{"formula": "Mg4Cr4Fe8B15C", "sg": "Fmm2", "xc": "DFT-PBEsol", "density of states within about 0.4 eV of the Fermi level [states/eV per atom]": 0.499, "spin polarisation near the Fermi level [%]": -4.66, "largest spin moment on one atom [μB]": 1.096}
{"formula": "Ta₃Nb₄C₂N₅", "sg": "P3m1, trigonal", "case": "point defect S_N (site 1 of 5), doped with 6.67% sulfur", "xc": "DFT-PBEsol", "density of states within about 0.4 eV of the Fermi level [states/eV per atom]": 0.323}
{"formula": "Ag-Cu compound Ag₅Cu₃", "sg": "Cm, monoclinic", "xc": "DFT-PBEsol", "density of states within about 0.4 eV of the Fermi level [states/eV per atom]": 0.287}
{"formula": "ZrNi₅Si (zirconium nickel silicide)", "sg": "P4/mmm, tetragonal", "case": "point defect Ni_Si⁰, periodic cell with 28 atoms", "xc": "hybrid DFT (HSE06)", "density of states within about 0.4 eV of the Fermi level [states/eV per atom]": 0.238}
{"formula": "La₂Cu₄Ge₃As", "sg": "P4mm, tetragonal", "xc": "DFT (LDA)", "density of states within about 0.4 eV of the Fermi level [states/eV per atom]": 0.248}
{"formula": "Rh-Cu-Ga compound RhCu₃Ga₃", "sg": "P6₃/m, hexagonal", "xc": "DFT (r2SCAN)", "density of states within about 0.4 eV of the Fermi level [states/eV per atom]": 0.346}
{"formula": "ZrRhAs", "sg": "P31m", "case": "neutral As-on-Rh antisite, 27-atom cell", "xc": "TM", "remark": "doubtful: the average over energy may be far from the value at the Fermi level itself, and can even change the other way", "density of states within about 0.4 eV of the Fermi level [states/eV per atom]": 0.522}
{"formula": "Mn-Fe-Co-Ni compound Mn₆Fe₆CoNi₂", "sg": "Cm, monoclinic", "xc": "DFT (r2SCAN)", "remark": "doubtful: the cell isn't fully relaxed", "density of states within about 0.4 eV of the Fermi level [states/eV per atom]": 0.637, "spin polarisation near the Fermi level [%]": -48.83, "largest spin moment on one atom [μB]": 3.598, "energy of mixing from Mn2Fe2Ni and Mn2Fe2Co in the R3m structure [meV/atom]": -438.8}
{"formula": "Cu-Zn compound Cu₃Zn", "sg": "I4/mmm, tetragonal", "case": "point defect Ga_Zn, substitution level 1/9", "xc": "DFT (r2SCAN)", "density of states within about 0.4 eV of the Fermi level [states/eV per atom]": 0.274}
{"formula": "diiron boride (Fe₂B)", "sg": "I4/mcm, tetragonal", "case": "point defect Ir_Fe, substitution level 1/16", "xc": "DFT-PBEsol", "density of states within about 0.4 eV of the Fermi level [states/eV per atom]": 0.840, "spin polarisation near the Fermi level [%]": -7.50, "net spin moment of the cell [μB]": 25.23, "largest spin moment on one atom [μB]": 1.861}
{"formula": "Nb-Zn-Ga compound NbZn₂Ga", "sg": "P4/mmm, tetragonal", "xc": "optB88-vdW", "density of states within about 0.4 eV of the Fermi level [states/eV per atom]": 0.230}
{"formula": "Au-Ag-In compound AuAg₈In₃", "sg": "P3m1, trigonal", "case": "point defect Li_Ag (site 7 of 8), substitution level 1/32", "xc": "DFT (r2SCAN)", "remark": "doubtful", "density of states within about 0.4 eV of the Fermi level [states/eV per atom]": 0.236}
{"formula": "Ca-Ag-Ga compound CaAg₃Ga₂", "sg": "P6/mmm, hexagonal", "case": "point defect V_Ga⁰, periodic cell with 36 atoms", "xc": "N12", "density of states within about 0.4 eV of the Fermi level [states/eV per atom]": 0.393}
{"formula": "Ag-Ni-Au compound Ag₂NiAu", "sg": "Cmmm, orthorhombic", "xc": "DFT (LDA)", "density of states within about 0.4 eV of the Fermi level [states/eV per atom]": 0.969}
{"formula": "ScPd6Sb", "sg": "P4/mmm", "case": "neutral Sc vacancy, 32-atom cell", "xc": "r2SCAN+D3(BJ)-ATM", "density of states within about 0.4 eV of the Fermi level [states/eV per atom]": 0.485}
{"formula": "Hf₂AlGe₄ (hafnium aluminum germanide)", "sg": "P4̄m2, tetragonal", "case": "point defect Zr_Hf, substitution level 1/8", "xc": "hybrid DFT (HSE06)", "density of states within about 0.4 eV of the Fermi level [states/eV per atom]": 0.223}
{"formula": "MgLaNi₂Si₂ (magnesium lanthanum nickel silicide)", "sg": "P3̄m1, trigonal", "case": "point defect Mg_La⁰, periodic cell with 24 atoms", "xc": "hybrid DFT (HSE06)", "density of states within about 0.4 eV of the Fermi level [states/eV per atom]": 0.415}
{"formula": "Cu₃AsS₄", "sg": "I4̄2m, tetragonal", "case": "point defect Zn_As, substitution level 1/5", "xc": "SOGGA", "density of states within about 0.4 eV of the Fermi level [states/eV per atom]": 0.402}
{"formula": "W-Co-Cu-Al compound W₄CoCuAl₁₀", "sg": "P4/mmm, tetragonal", "xc": "hybrid DFT (HSE06)", "density of states within about 0.4 eV of the Fermi level [states/eV per atom]": 0.111, "spin polarisation near the Fermi level [%]": -11.26, "largest spin moment on one atom [μB]": 2.000}
{"formula": "Sc-Ni-Ag compound ScNi₂Ag", "sg": "P4/mmm, tetragonal", "case": "point defect Lu_Sc, doped with 12.5% lutetium", "xc": "hybrid DFT (HSE06)", "remark": "doubtful: differences from other cells or methods may come from unequal k-meshes, smearings or other settings", "density of states within about 0.4 eV of the Fermi level [states/eV per atom]": 0.296}
{"formula": "Ir3Al4", "sg": "R-3m", "case": "neutral Al vacancy (13-fold site), 28-atom cell", "xc": "rev-vdW-DF2", "density of states within about 0.4 eV of the Fermi level [states/eV per atom]": 0.428}
{"formula": "La5SnTe4", "sg": "I4/m", "case": "Lu substituting for La (next to 1 Sn and 5 Te), 1 in 15", "xc": "DFT-PBEsol", "density of states within about 0.4 eV of the Fermi level [states/eV per atom]": 0.558}
{"formula": "Ti₂NbMoSe₈ (titanium niobium molybdenum selenide)", "sg": "P1, triclinic", "case": "point defect Sb_Se (site 1 of 4), substitution level 1/32", "xc": "GFN1-xTB (tight binding)", "density of states within about 0.4 eV of the Fermi level [states/eV per atom]": 1.189}
{"formula": "MnCo2Sn", "sg": "Fm-3m", "case": "Cu substituting for Sn, 1 in 8", "xc": "DFT-PBEsol", "density of states within about 0.4 eV of the Fermi level [states/eV per atom]": 0.620, "spin polarisation near the Fermi level [%]": 31.66, "net spin moment of the cell [μB]": 38.34, "largest spin moment on one atom [μB]": 3.088}
{"formula": "Hf3Te2", "sg": "I4/mmm", "case": "Mg substituting for Hf (13-fold site), 1 in 15", "xc": "rVV10", "density of states within about 0.4 eV of the Fermi level [states/eV per atom]": 0.591}
{"formula": "La-Y-Ag-Zn compound LaYAgZn", "sg": "F4̄3m, cubic", "xc": "hybrid DFT (HSE06)", "density of states within about 0.4 eV of the Fermi level [states/eV per atom]": 0.745}
{"formula": "Sr-Pd-Au-Ga compound Sr₂Pd₄AuGa₃", "sg": "P4̄m2, tetragonal", "case": "point defect V_Sr⁰, periodic cell with 30 atoms", "xc": "r2SCAN+SOC", "density of states within about 0.4 eV of the Fermi level [states/eV per atom]": 0.397}
{"formula": "copper indium telluride (CuInTe₂)", "sg": "R3m, rhombohedral", "case": "point defect Cuᵢ⁰, periodic cell with 28 atoms", "xc": "r2SCAN+D3(BJ)", "density of states within about 0.4 eV of the Fermi level [states/eV per atom]": 0.185}
{"formula": "Pd₃AgSe₆ (palladium silver selenide)", "sg": "R3, rhombohedral", "case": "point defect Te_Se (site 1 of 2), substitution level 1/24", "xc": "optB88-vdW", "remark": "doubtful", "density of states within about 0.4 eV of the Fermi level [states/eV per atom]": 0.479}
{"formula": "Re₃SnS₄Te₄", "sg": "R3m, rhombohedral", "case": "point defect Se_Te (next to 2 Re and 1 Sn), substitution level 1/16", "xc": "rev-vdW-DF2", "density of states within about 0.4 eV of the Fermi level [states/eV per atom]": 0.412}
{"formula": "Y-Cu-Ga compound Y₂Cu₂Ga", "sg": "C2/m, monoclinic", "case": "point defect Yᵢ⁰, periodic cell with 35 atoms", "xc": "hybrid DFT (HSE06)", "density of states within about 0.4 eV of the Fermi level [states/eV per atom]": 0.577}
{"formula": "TaW₂MoS₈ (tantalum tungsten molybdenum sulfide)", "sg": "Cm, monoclinic", "xc": "r2SCAN+D3(BJ)", "density of states within about 0.4 eV of the Fermi level [states/eV per atom]": 0.238}